compound, symmetry, system, method, remark, result
KScO2, R-3m, C_O center, r2SCAN with HSE06 band edges, further charges may be stable, full width at half maximum of the emission band at 300 K for electron capture at charge +4 0.80 eV
SrCaO2, I41/amd, "V_O center, growth conditions giving the lowest defect formation energy", r2SCAN with HSE06 band edges, further charges may be stable, "E_f(q = +2, E_F = E_VBM) -5.24 eV; E_f(q = +1, E_F = E_VBM) -2.91 eV; E_f(q = 0, E_F = E_VBM) 1.06 eV"